Simulation summary

With vdW-DF2, we obtain for monoclinic GaPt2Zr2(010) (C2/c, monoclinic) (5.6 Å slab) a density of states within about 0.2 eV of the Fermi level of 0.933 states/eV per atom.